Simulation summary

* (101) facet of anatase TiO2, fluorinated with 10.3 F per nm², reaction Ti* + F* + Hhfac(g) → Ti(hfac)* + HF(g) at a top Ti atom (originally bonded to 4 O and 2 F), lateral cell area of 1.16 nm²: r2SCAN+rVV10 (remark: not checked against measurements) reaction energy for uptake of the ligand 0.13 eV
* LaF3(0001), reaction La(acac)* + F* + Sn(acac)2(g) → La(acac)2* + SnF(acac)(g) at a top La atom (originally bonded to 9 F), 1.33 nm² cell: HSE06-D3(BJ)//r2SCAN+rVV10 (remark: not checked against measurements; a state may be metastable) reaction energy for uptake of the ligand -0.25 eV
* bare wz-ZnO(10-10), reaction Zn* + CF3COOH(g) → Zn(CF3COO)* + H* (on O) at a top Zn atom (originally bonded to 3 O), lateral cell area of 1.34 nm²: r2SCAN+rVV10 (remark: not checked against measurements) reaction energy for uptake of the ligand -2.52 eV
* beta-ZrF4 (100), reaction ZrH* + F* + SiH4(g) → ZrH2* + SiH3F(g) at a top Zr atom (originally bonded to 6 F), lateral cell area of 1.54 nm²: HSE06-D3(BJ)//r2SCAN+rVV10 (remark: not checked against measurements) reaction energy for uptake of the ligand 0.97 eV
* hexacoordinate site on the (01-12) face of GaF3, reaction Ga* + F* + Hhfac(g) → Ga(hfac)* + HF(g) at a top Ga atom (originally bonded to 6 F), lateral cell area of 2.01 nm²: RPBE//r2SCAN+rVV10 (remark: not checked against measurements) reaction energy for uptake of the ligand 0.71 eV
* α-AlF3 (11-20) surface, reaction AlCl2* + F* + SiCl4(g) → AlCl3* + SiFCl3(g) at a top Al atom (originally bonded to 5 F), lateral cell area of 1.39 nm²: RPBE//r2SCAN+rVV10 (remark: not checked against measurements; a state may be metastable) reaction energy for uptake of the ligand 0.64 eV
* fluorinated bixbyite In2O3(111), with 3.4 F per nm², reaction In(HCOO)* + F* + HCOOH(g) → In(HCOO)2* + HF(g) at a top In atom (originally bonded to 3 O and 3 F), 1.78 nm² cell: r2SCAN+rVV10 (remark: not checked against measurements; a state may be metastable) reaction energy for uptake of the ligand 0.00 eV
* fluorinated alpha-Al2O3(0001), 10.2 F/nm², reaction Al(C2H5)2* + F* + Zn(C2H5)2(g) → Al(C2H5)3* + ZnF(C2H5)(g) at a top Al atom (originally bonded to 3 F and 3 O), after surface restructuring, in a cell of 1.37 nm²: ωB97M-V//r2SCAN+rVV10 (remark: not checked against measurements; a state may be metastable; the starting site has a lower form; the surface has many rebuilt forms, and lower ones may exist) reaction energy for uptake of the ligand 1.14 eV
* YF3(010), reaction YH* + F* + H2(g) → YH2* + HF(g) at a top Y atom (originally bonded to 8 F), 1.66 nm² cell: ωB97M-V//r2SCAN+rVV10 (remark: not checked against measurements) reaction energy for uptake of the ligand 2.36 eV
* beta-ZrF4 (100), reaction Zr* + F* + SiBr4(g) → ZrBr* + SiFBr3(g) at a top Zr atom (originally bonded to 6 F), lateral cell area of 1.54 nm²: r2SCAN+rVV10 (remark: not checked against measurements) reaction energy for uptake of the ligand -0.31 eV
* (110)-oriented CuI surface, reaction Cu* + CO(g) → Cu(CO)* at a top Cu atom (originally bonded to 3 I), lateral cell area of 1.52 nm²: ωB97M-V//r2SCAN+rVV10 (remark: not checked against measurements) reaction energy for uptake of the ligand -0.55 eV
* amorphous SiO2 surface with an F coverage of 4.1 nm⁻², reaction Si* + F* + Al(CH3)3(g) → Si(CH3)* + AlF(CH3)2(g) at a top Si atom (originally bonded to 3 O and 1 F), lateral cell area of 1.45 nm²: ωB97M-V//r2SCAN+rVV10 (remark: not checked against measurements; one patch of a glass that a learned potential made) reaction energy for uptake of the ligand -0.72 eV
* clean amorphous HfO2 surface, reaction Hf(hfac)3* + Hhfac(g) → Hf(hfac)4* + H* (on O) at a top Hf atom (originally bonded to 5 O), lateral cell area of 1.19 nm²: HSE06-D3(BJ)//r2SCAN+rVV10 (remark: not checked against measurements; a state may be metastable; crowded by its periodic images; one patch of a glass that a learned potential made) reaction energy for uptake of the ligand -0.69 eV
* fluorine-terminated m-ZrO2(-111) with a F surface density of 18.0 nm⁻², reaction Zr* + F* + Hacac(g) → Zr(acac)* + HF(g) at a top Zr atom (originally bonded to already come out onto the surface, 6.4 Å from its site, and has 6 F), after surface restructuring, in a cell of 1.33 nm²: ωB97M-V//r2SCAN+rVV10 (remark: not checked against measurements; includes a rearrangement of the surface; the surface has many rebuilt forms, and lower ones may exist; the surface is metastable, as it has a lower form) reaction energy for uptake of the ligand -1.03 eV
* (10-14)-oriented NiCl2 surface, reaction Ni* + Cl* + CH3SH(g) → Ni(SCH3)* + HCl(g) at a top Ni atom (originally bonded to 5 Cl), lateral cell area of 1.44 nm²: RPBE//r2SCAN+rVV10 (remark: not checked against measurements) reaction energy for uptake of the ligand 0.23 eV
* (001)-oriented SnF4 surface, reaction Sn* + F* + SiI4(g) → SnI* + SiFI3(g) at a top Sn atom (originally bonded to 6 F), lateral cell area of 1.65 nm²: rev-vdW-DF2//r2SCAN+rVV10 (remark: not checked against measurements) reaction energy for uptake of the ligand -1.19 eV
* bare (100) facet of NiO, reaction Ni(hfac)* + Hhfac(g) → Ni(hfac)2* + H* (on O) at a top Ni atom (originally bonded to 5 O), lateral cell area of 1.38 nm²: RPBE//r2SCAN+rVV10 (remark: not checked against measurements; crowded by its periodic images) reaction energy for uptake of the ligand -0.11 eV
* Ir(111) + adatom, reaction Ir(acac)2* + Hacac(g) → Ir(acac)3* + 0.5 H2(g) at the added Ir atom (originally bonded to 3 Ir), lateral cell area of 1.59 nm²: r2SCAN+rVV10 (remark: not checked against measurements; a state may be metastable) reaction energy for uptake of the ligand -1.28 eV
* fluorinated rutile SnO2(110) (9.3 F/nm²), reaction Sn(hfac)2* + F* + Hhfac(g) → Sn(hfac)3* + HF(g) at a top Sn atom (originally bonded to 5 O and 1 F), lateral cell area of 1.29 nm²: ωB97M-V//r2SCAN+rVV10 (remark: not checked against measurements; a state may be metastable; crowded by its periodic images; sensitive to the slab's thickness) reaction energy for uptake of the ligand -0.06 eV
* β-Ga2O3 (010), clean surface, reaction Ga(CH3COO)* + CH3COOH(g) → Ga(CH3COO)2* + H* (on O) at a top Ga atom (originally bonded to 3 O), lateral cell area of 1.37 nm²: rev-vdW-DF2//r2SCAN+rVV10 (remark: not checked against measurements; a state may be metastable; the surface is metastable, as it has a lower form) reaction energy for uptake of the ligand -2.70 eV
* (001)-oriented CuCl2 surface, reaction Cu* + Cl* + Hacac(g) → Cu(acac)* + HCl(g) at a top Cu atom (originally bonded to 4 Cl), lateral cell area of 1.67 nm²: HSE06-D3(BJ)//r2SCAN+rVV10 (remark: not checked against measurements; a lower magnetic state may exist) reaction energy for uptake of the ligand 1.26 eV
* bare α-Fe2O3(01-12), reaction Fe* + HCOOH(g) → Fe(HCOO)* + H* (on O) at a top Fe atom (originally bonded to 5 O), 1.35 nm² cell: rev-vdW-DF2//r2SCAN+rVV10 (remark: not checked against measurements) reaction energy for uptake of the ligand -1.63 eV
* ZnF2(110) with one added ZnF2 unit, reaction Zn(CH3)* + F* + CH4(g) → Zn(CH3)2* + HF(g) at the added Zn atom (originally bonded to 5 F), 1.65 nm² cell: HSE06-D3(BJ)//r2SCAN+rVV10 (remark: not checked against measurements; a state may be metastable) reaction energy for uptake of the ligand 1.86 eV
* (10-14)-oriented MgCl2 surface, reaction Mg(N2H4)* + N2H4(g) → Mg(N2H4)2* at a top Mg atom (originally bonded to 5 Cl), lateral cell area of 1.56 nm²: RPBE//r2SCAN+rVV10 (remark: not checked against measurements) reaction energy for uptake of the ligand -0.75 eV
* (110)-oriented MgF2 surface, reaction MgBr* + F* + HBr(g) → MgBr2* + HF(g) at a top Mg atom (originally bonded to 5 F), lateral cell area of 1.58 nm²: HSE06-D3(BJ)//r2SCAN+rVV10 (remark: not checked against measurements; a state may be metastable) reaction energy for uptake of the ligand 0.14 eV
* (01-12)-oriented InF3 surface, reaction In* + F* + H2(g) → InH* + HF(g) at a top In atom (originally bonded to 6 F), lateral cell area of 1.17 nm²: ωB97M-V//r2SCAN+rVV10 (remark: not checked against measurements; a state may be metastable) reaction energy for uptake of the ligand 1.27 eV
* HfF4 (amorphous), reaction Hf(hfac)2* + F* + Hhfac(g) → Hf(hfac)3* + HF(g) at a top Hf atom (originally bonded to 6 F), lateral cell area of 1.39 nm²: rev-vdW-DF2//r2SCAN+rVV10 (remark: not checked against measurements; a state may be metastable; crowded by its periodic images; includes a rearrangement of the surface; one site of one small amorphous model) reaction energy for uptake of the ligand 0.84 eV